Calculations on an F atom (bonded to 2 Rh of the surface) of reacted ClF3 (split into Cl (on Rh) and 3 × F (on Rh)) on uncovered (111) face of rhodium (at a coverage of 1.01/nm²) with PBEsol ΔSCF on r2SCAN+rVV10 geometries (remark: not checked against measurements; other products may be lower) yield a F 1s BE shift (adsorbate-free surface's work function added, ref. average of the inequivalent Cl-bonded F atoms in ClF<sub>3</sub> gas) of -5.27 eV.
With transition-state theory on r2SCAN+rVV10, we obtain for the etch step (*Ge)(*GeH)(*Si)Si(OH) + HF(g) → (*Ge)(*GeH)(*Si)SiF + H2O(g) (HF replacing OH) on (100)-oriented Si<sub>0.5</sub>Ge<sub>0.5</sub> with every surface dimer passivated as Si–OH and Ge–H, on alternate sides of the dimer row (Si site with initial bond lengths Si–O 1.66 Å, Si–Si 2.36 Å, Si–Ge 2.40 and 2.47 Å, cleavage of the 1.66 Å bond, 1.22 nm² surface cell) (remark: this method missed its lab check on barriers; one random arrangement of the alloy) a common logarithm of the rate in s⁻¹ per empty site for crossing the barrier from the gas at 1 Torr and 250 °C of -2.0, a common logarithm of the rate in s⁻¹ per empty site for crossing the barrier from the gas at 1 Torr and 600 °C of -0.3, a log10(k/s⁻¹) for barrier crossing from the adsorbed state at 25 °C of -6.3, a log10(k/s⁻¹) for barrier crossing from the adsorbed state at 250 °C of 1.7 and a log10(k/s⁻¹) for barrier crossing from the adsorbed state at 600 °C of 5.9.
With r2SCAN meta-GGA, we obtain for V_O defect in amorphous InGaZnO<sub>4</sub> (168-atom cell, configuration 2) (remark: a learned potential made the glass; not checked against measurements) an all-O-site mean energy relative to the global minimum found, q = +2, each site only locally optimized of 1.67 eV and a standard deviation of the site-resolved energy over all O sites for q = +2, each only locally relaxed of 0.73 eV.
With scalar-relativistic Hartree-Fock, we obtain for the Cl–Cl pair (neutral atoms, isolated) (lowest-energy state found, classical scattering from the repulsive branch, as a function of c.m. collision energy) (remark: not checked against measurements) a momentum transfer cross-section σ<sub>mt</sub> at a collision energy of 100 eV of 3.36 Å², a momentum transfer cross-section σ<sub>mt</sub> at a collision energy of 300 eV of 1.94 Å², a momentum transfer cross-section σ<sub>mt</sub> at a collision energy of 1000 eV of 0.834 Å² and a momentum transfer cross-section σ<sub>mt</sub> at a collision energy of 3000 eV of 0.358 Å².
Calculations on the reaction HfCp(NMe2)3 → C11H22HfN3* + H* (by C-H scission; HfCp(NMe2)3 = (cyclopentadienyl)tris(dimethylamido)hafnium) at a full inhibitor layer of octylphosphonic acid (bound by OctPO3H2 → PC8H18O3* + ½ H2; 5.4 per nm²), less one molecule per cell, on bare W(110) (1.48 nm² cell, gas at 10 Pa) with transition-state theory on r2SCAN+rVV10 (remark: not checked against measurements; a surface atom is drawn up, over an unknown barrier; from a constrained structure, not a true saddle; the reference layer relaxed to a lower form; with estimated vibrations) yield a log10 of the frequency factor for reaction of the adsorbed molecule in s⁻¹ at 250 °C of 8.2 and a log10[k(250 °C)/s⁻¹] for the adsorbed precursor state reacting of -73.0.
With ωB97X-D3(BJ), we obtain for gaseous ReF6⁻ (triplet, anion of: rhenium hexafluoride) a Hirshfeld charge of the rhenium atom of 0.64 e, a least positive fluorine partial atomic charge (Hirshfeld) of -0.32 e, a highest net charge on an individual fluorine atom from Hirshfeld population analysis of -0.25 e, a Hirshfeld N<sub>α</sub> − N<sub>β</sub> for the Re atom of 1.54, a least positive Hirshfeld spin population of any fluorine atom of 0.06 and a most positive spin population of an individual fluorine atom from Hirshfeld analysis of 0.12.
With r2SCAN meta-GGA, we obtain for a H interstitial defect in WC [P-6m2, hexagonal] (lowest-energy site, H coordinated by 3 W and 6 C) a nearest H–W separation of 1.74 Å, a nearest H–C separation of 2.22 Å and a distance between the H atom and the closest W site of the perfect lattice of 1.68 Å.
Calculations on Ga<sub>4</sub>Nb<sub>5</sub> [P6<sub>3</sub>/mcm, hexagonal] (r2SCAN-optimized geometry) with r2SCAN meta-GGA yield a ρ₀λ product along a (constant mean free path approximation) of 28.2 ×10⁻¹⁶ Ω m², a ρλ along the c axis at constant λ of 22.5 ×10⁻¹⁶ Ω m² and a ρλ product (constant mean free path, from the direction-averaged conductivity) of 26.0 ×10⁻¹⁶ Ω m².
Calculations on electron-impact ion-pair formation from gas-phase Si(O)H(OH) giving SiH(OH)⁺ and O⁻ with ωB97M-V//ωB97X-D3(BJ) (remark: not checked against measurements) yield a thermochemical reaction threshold ΔE(0 K) of 13.45 eV.
With optB88-vdW//rev-vdW-DF2, we obtain for surface-bound CCCC on silicon-terminated Mo<sub>3</sub>Si(110) (remark: the same calculation in rev-vdW-DF2 missed its lab check) a formation energy w.r.t. CH<sub>4</sub>(g) + H<sub>2</sub>(g) of 7.06 eV.
Calculations on interstitial O diffusion in TaC [Fm-3m, cubic] (highest-energy TS for 3D migration, O coordination: 1 C + 3 Ta) with r2SCAN meta-GGA yield a nearest O–C separation of 1.77 Å, a nearest O–Ta separation of 2.01 Å, a distance between the O atom and the closest C site of the perfect lattice of 1.46 Å and an O jump distance of 0.99 Å.
Calculations on the gas-phase dissociative ionization e⁻ + SiEt(NMe2) → SiEt + NMe2⁺ + 2 e⁻ with ωB97M-V//ωB97X-D3(BJ) (remark: not checked against measurements; a ground state's spin is unsure; the ion is taken intact, though it has a lower isomer) yield a thermochemical reaction threshold ΔE(0 K) of 12.86 eV.